* La4Mg7Ge6 (space group #12), single La ↔ Mg site swap, charge: 0: DFT-r2SCAN close anti-site pair energy 2.06 eV
* CuP2O6 (space group #15), single O ↔ P site swap, charge: 0: DFT-r2SCAN (remark: ends as another defect, in which an exchanged atom lies far from the site that it was given) close anti-site pair energy 6.65 eV
* ZrTe3 (space group P21/m), Te and Zr on each other's sites, charge: 0: r2SCAN+rVV10 (remark: ends as another defect, in which an exchanged atom lies far from the site that it was given) close anti-site pair energy 2.68 eV
* chalcopyrite ZnGeAs2, single Ge ↔ Zn site swap, charge: 0: DFT-r2SCAN close anti-site pair energy 0.86 eV